ZrNb3N4 (Pm-3m), (100) surface | DFT-r2SCAN | γ_surf 1.29 J m⁻²
LiYPdGe2 (#119) | DFT-r2SCAN | frequency of the highest optical mode at q = 0 neglecting LO–TO splitting 413 cm⁻¹ | minimum optical vibrational frequency 104 cm⁻¹ | ν(Y) for oscillation in unison with its own images 117.5 cm⁻¹
Heusler Ni2MnAl, (111) surface plane | DFT-r2SCAN | γ_surf 2.17 J m⁻²
SrCaGe (Pnma) | DFT-r2SCAN | lattice thermal conductivity along the a axis at 300 K from the Boltzmann transport equation with r2SCAN 1.71 W m⁻¹ K⁻¹ | b-axis lattice thermal conductivity at 300 K from the Boltzmann transport equation with r2SCAN 1.89 W m⁻¹ K⁻¹ | phonon thermal conductivity along the c axis at 300 K from r2SCAN Boltzmann transport calculations 1.88 W m⁻¹ K⁻¹ | phonon mean free path at which the normalized cumulative κ_L reaches 0.5 (BTE with r2SCAN, T = 300 K) 18.1 nm | mean κ_lat at 300 K with no phonon–isotope scattering (r2SCAN phonon BTE) 1.86 W m⁻¹ K⁻¹ | four-phonon contribution to the total scattering rate of heat-carrying phonons at 300 K (BTE, r2SCAN) 9.9 %